Computed values

Task: estimate the HSE06 ΔSCF on r2SCAN geometries result for an O atom (neighbours Zn at 1.89 Å (which has 3 O), Zn at 1.95 Å (5 O), Zn at 1.98 Å (5 O); 3.06 Å from the defect) at interstitial H (charge -1; as H on metal; nearest metals Zn at 1.6 Å, Zn at 1.6 Å, Ga at 3.0 Å, Zn at 3.5 Å and Zn at 3.6 Å) in amorphous Ga-Zn oxide (Ga:Zn = 1:2) (remark: not checked against measurements; a learned potential made the glass; usually not the lowest form at this charge; includes a lasting rearrangement of the glass; without the cell's charged background, about 0.2 eV higher per unit of positive charge).
Answer: O 1s XPS binding energy shift vs. the mean over O atoms in the defect-free film -1.06 eV

Q: What does rev-vdW-DF2 give for the band of the O-H stretch of hydrogen-bonded OH2 bonded to La (one mode per cell) at the reacting site after the step La-O-H* + Hf(NMe2)4 → La-O-Hf(NMe2)3* + HNMe2 (earlier: LaCp3 binds at O-H and loses Cp as CpH, then H2O replaces the grafted group's Cp with OH, releasing CpH (twice)) on alpha-cristobalite SiO₂ (101) surface carrying 4.9 × 10¹⁴ single silanols/cm² (1.6 nm² surface cell) (remark: other bonds also changed, which the equation doesn't show; the product may have lower forms)?
A: The mean length of the bonds involved in the stretch is 1.007 Å.

Task: estimate the r2SCAN with semicore states result for an O atom (bonded to 2 Ga at 1.76 to 1.77 Å) in amorphous indium gallium oxide with an atomic In:Ga ratio of 1:2 (quenched structure 7, no defects) (remark: such values missed their lab check; a learned potential made the glass).
Answer: NQCC C_Q for ¹⁷O -6.96 MHz

Q: What does DD-r2SCAN give for Sc replacing Si in sinoite (disilicon dinitride oxide) (M_tot = 1 μ_B at q = 0, M_tot = 0 μ_B at q = -1)?
A: The mass-weighted atomic displacement between the relaxed 0 and -1 charge states is 2.07 amu^½ Å and the max. atomic displacement, 0/-1 is 0.23 Å.

Task: estimate the HSE06 result for F replacing O neighboring Sc replacing Hf in HZO in Pc, monoclinic (polar orthorhombic phase, Hf and Zr in alternate (001) planes, charge -1, spin 1/2, on the O site with 2 Hf and 1 Zr at a mean 2.11 Å, about C1 symmetry, nucleus: Zr with 6 O at 2.08 to 2.27 Å and 1 F at 2.34 Å, with the most spin) (remark: hardly checked against measurements for such a metal; the orbital term is left out, and may be large; the isotropic part lacks core polarization).
Answer: ⁹¹Zr dipolar hyperfine term T (A∥ = a_iso + 2T) -18.4 MHz

Q: What does LAK on r2SCAN geometries give for ZnO in the P63mc structure containing 5.9×10²⁰ bromine impurities per cubic centimeter on 1.39% of the oxygen lattice positions (periodic dopants in charge state q = 0, undoped lattice parameters from r2SCAN, w/o SOC) (remark: the same calculation in HSE06 missed its lab check)?
A: The Drude effective mass in the c direction of the dopant-free host with the same number of electrons in rigid bands is 0.389 m_0 and the optical effective mass perpendicular to the c axis (undoped host, rigid bands, same electron concentration) is 0.403 m_0.

Q: What does r2SCAN with semicore states give for the 72 Ga atoms in Ga₂O₃ in the amorphous phase (quenched structure 7, no defects) (remark: such values missed their lab check; a learned potential made the glass)?
A: The mean absolute ⁷¹Ga NQCC (C_Q) over all Ga nuclei is 18.0 MHz, the mean gallium-71 quadrupolar coupling magnitude C_Q for the 37 atoms with 4 oxygen nearest neighbours is 18.2 MHz, the mean gallium-71 quadrupolar coupling magnitude C_Q for the 29 atoms with 5 oxygen nearest neighbours is 18.2 MHz and the mean gallium-71 quadrupolar coupling magnitude C_Q for the 6 atoms with 6 oxygen nearest neighbours is 16.7 MHz.

Task: estimate the r2SCAN+rVV10 result for the band of the symmetric C-H stretch of CH2 bonded to C and three Ru (one mode per cell) at the reacting site before the step ZnEt* → Zn* + Et* (earlier: ZnEt2 dissociates at its bond to Et) on adsorbate-free Ru(0001) (1.0 nm² surface cell) (remark: such values missed their lab check in r2SCAN+rVV10).
Answer: harmonic frequency 2373 cm^-1 and vibrational wavenumber in the harmonic approximation with hydrogen exchanged for deuterium 1723 cm^-1